formula & symmetry & method & mixing energy relative to W3S5Te and W3Se5Te in the Cm structure [meV atom⁻¹] \\
\hline
W3SeS4Te & Cm, monoclinic & HSE06+D3 & -3.983 \\